| formula | symmetry | system | method | remark | result |
|---|---|---|---|---|---|
| Pt2Ge3 | Pnma | (410) surface | RPBE | on (410) | RPBE activation energy for O2 dissociation from the gas phase 0.00 eV |
| Ca2Pt7HgP3 | I-4m2 | (001) surface | RPBE | on the PtHg side of (001), next to Hg and Pt | RPBE activation energy for O2 dissociation from the gas phase 0.68 eV; RPBE dissociative adsorption energy of O2 (adjacent fragments) -0.01 eV; E_TS for O2 dissociation in RPBE 0.68 eV |
| Pd3Ag4 | Immm | (110) surface | RPBE | on (110), next to Ag and Pd | RPBE activation energy for O2 dissociation from the gas phase 0.86 eV; RPBE dissociative adsorption energy of O2 (adjacent fragments) -0.07 eV; E_TS for O2 dissociation in RPBE 0.86 eV |
| Pd4Cu3Sb | Pmma | (100) surface plane | RPBE | on the PdCu side of (100), next to Cu and Pd | RPBE activation energy for O2 dissociation from the gas phase 0.08 eV; dissociation barrier of adsorbed O2 (RPBE) 0.37 eV; E_TS for O2 dissociation in RPBE 0.07 eV; RPBE dissociative adsorption energy of O2 (adjacent fragments) -1.48 eV |
| AgRhTe4 | P21/c | (010) surface plane | RPBE | on (010), next to Te | RPBE activation energy for O2 dissociation from the gas phase 0.78 eV |
| PtZnGe | F-43m | (111) surface plane | RPBE | on the Ge side of (111) | RPBE activation energy for O2 dissociation from the gas phase 0.00 eV |